a collision-limit estimate on ωB97M-V//PBE0-D3(BJ) gives the gas-phase reaction As(NHtBu)3 → As(NHtBu)2 + NHtBu (remark: not checked against measurements) a log10 of the upper-bound first-order rate constant (s⁻¹) in the high-pressure limit at 200 °C of -8.3, a log10 of the upper-bound first-order rate constant (s⁻¹) in the high-pressure limit at 300 °C of -3.1 and a log10 of the upper-bound first-order rate constant (s⁻¹) in the high-pressure limit at 400 °C of 0.6.

r2SCAN + T-matrix and Boltzmann transport gives Au substituting for In (Au_In) in cubic indium phosphide (F-43m, no. 216) (q = -2, n_def = 1 × 10²⁰ cm⁻³, no scattering by free carriers) (remark: this method missed its lab check on dopants that give free carriers; the defect's scattering is probably a little low) a κ_lat at 300 K with the defect modeled as a pure force-constant perturbation of 27.4 W/m-K.

DFT-PBEsol gives polar orthorhombic (Pca21) Hf0.5Zr0.5O2 with Ce on 6.25% of the cation sites ((001) film at -2% biaxial strain, one quasi-random Hf15Zr15Ce2O64 cell, single domain, axis 1 the long one and 3 along the polarization as counted from fluorite) (remark: not checked against measurements) a clamped-film piezoelectric coefficient d33,f along the film normal of -2.29 pm/V.

LAK on r2SCAN geometries predicts that an O atom (bonded to 1 In and 3 Ga; 3.57 Å from the defect) at interstitial H (charge -1; as a hydroxyl; nearest metals Ga at 2.3 Å, Ga at 2.5 Å, In at 2.7 Å, Ga at 2.9 Å and In at 3.1 Å) in non-crystalline In-Ga oxide of metal composition In:Ga = 1:2 (remark: such values missed their lab check; a learned potential made the glass; metals trap two of the electrons, and in HSE06 such forms are almost never as stable as charge +1) has an oxygen-17 quadrupolar coupling C_Q of 3.25 MHz.

rev-vdW-DF2 predicts that an ordered monolayer of the aminosilane C8H21NSi (O-H* + R-SiMe2(NMe2) → O-SiMe2R* + HNMe2, R = butyl) on SiO2(101) (α-cristobalite, 4.9 single Si-OH/nm²) (molecular coverage 2.45 nm⁻², 2 per periodic cell) (remark: this kind of calculation missed its lab check; such changes were mostly too negative) has a work function shift ΔΦ on coating (vacuum-level step, excluding band bending) of -0.75 eV.

transition-state theory on rev-vdW-DF2//r2SCAN+rVV10 gives the reaction HfCl4 → HfCl3* + Cl* at a full inhibitor layer of 1,3-dimethylimidazol-2-ylidene (bound by IMe → C5H7N2* + ½ H2; 3.4 per nm²), less one molecule per cell, on bare W(110) (1.48 nm² cell, gas at 10 Pa) (remark: not checked against measurements; with estimated vibrations) a decadic logarithm of the reverse reaction rate constant, k in s⁻¹, at 250 °C of 11.3 and a log10 of the probability of reaction per gas-surface collision at 250 °C of 0.0.

HSE06 on r2SCAN+rVV10 geometries predicts that Zn in place of Ga at the 180° domain wall on (10-10) in wurtzite GaN (the zigzag inversion boundary IDB*, charge -1, one defect per 99 Å² of wall) (remark: not checked against measurements; uncorrected for its images' field, which can attract the wall) has a defect–wall interaction energy, with attraction counted as positive of 0.063 eV and a magnitude of the defect energy difference between the two domains of 0.000 eV.

rev-vdW-DF2 predicts that O3 on a (2×2)-O overlayer at fcc hollows on Ir(111), θ_O = 1/4 ML (coverage 0.98 per nm², reacted: split into O2 (on Ir) and O (on Ir), 1 O-O bond opened) (remark: not checked against measurements; other products may be lower) has a reactive chemisorption energy, gas-phase reference (negative = exothermic) of -4.08 eV.

rev-vdW-DF2 predicts that HN(CH3)2 adsorbed on the (110) facet of Mo3Si with Si as the terminating layer (remark: this method missed its lab check on binding energies) has a G_ads (harmonic), 10 Pa, 200 °C of 0.12 eV, a G_ads (harmonic), 10 Pa, 300 °C of 0.38 eV and a G_ads (harmonic), 10 Pa, 400 °C of 0.64 eV.

rev-vdW-DF2//r2SCAN+rVV10 gives SiMe3Cl adsorbed on amorphous Al2O3 with 7.2 OH per nm² (coverage 0.90 per nm², intact) (remark: not checked against measurements; one small patch, and a learned potential made the glass; the surface is metastable, as it has a lower form; at best metastable, as a reacted form is lower in r2SCAN+rVV10) an adsorption energy (negative if bound) of -0.62 eV.

LAK on r2SCAN geometries predicts that an O atom (bonded to 1 In, 1 Ga and 1 Zn; 3.28 Å from the defect) at interstitial H (charge +1; as a hydroxyl; nearest metals In at 2.8 Å, In at 2.8 Å, Ga at 2.8 Å, In at 2.9 Å and Ga at 2.9 Å) in InGaZnO4 (amorphous, low density, 4.75 g/cm³) (remark: such values missed their lab check; a learned potential made the glass) has an oxygen-17 quadrupolar coupling C_Q of 3.57 MHz.

scalar-relativistic r2SCAN gives the Cr–Mn pair (neutral atoms, isolated) (lowest-energy spin-unrestricted solution found) an expectation value of S² at a separation of 1.8 Å of 3.88, an expectation value of S² at a separation of 2 Å of 4.65 and an expectation value of S² at a separation of 2.2 Å of 5.09.

HSE06 on r2SCAN+rVV10 geometries predicts that wurtzite GaN doped with 8.33% Lu on the cation sites (uniform switching path through layered-hexagonal, (0001) film, ε_biax = -1%, one quasirandom Ga44Lu4N48 cell) (remark: not checked against measurements) has a polarisation switching barrier of 563.4 meV per formula unit.

a mean-field microkinetic model on RPBE//rev-vdW-DF2 (worse than guessing on published processes) gives thermal ALD of RhSi on Si-terminated MnP-type RhSi(011) (axes b < a < c) from Rh(C2H4)2Cp, then SiH2Cl2 (doses: 10 Pa for 2 s then 100 Pa for 10 s, with 5 s purges) (remark: this model missed its lab check; the model has no sink for the precursor's carbon, so any that stays limits growth; some by-products' volatility is assumed; no growth of RhSi; that may be false, as this functional puts deposition too far uphill) a net GPC (Rh, 400 °C) of 0.00 atoms/nm² and a net GPC (Si, 400 °C) of 0.00 atoms/nm².

r2SCAN + T-matrix and Boltzmann transport gives Cr substituting for C (Cr_C) in 4H-silicon carbide (4H, C k site, charge state +1, 3 unpaired electrons, off-site Cr (interstitial–vacancy-like), free-carrier scattering neglected, directionally averaged) (remark: this method missed its lab check on dopants that give free carriers; the defect's scattering is probably a little low; leaves out scattering by the defect's spin or reorientation; rough, as it's largely extrapolated to long waves) a lattice thermal conductivity κ_L (300 K, 1e21 defects/cm³) of 61.5 W/m-K.

ωB97M-V//r2SCAN+rVV10 predicts that the etch reaction MgO(s) + 2 Hacac(g) → Mg(acac)2(g) + H2O(g) of bulk crystalline MgO (Fm-3m) (remark: only r2SCAN+rVV10 has a lab check's verdict) has an overall reaction energy per atom removed of 0.25 eV.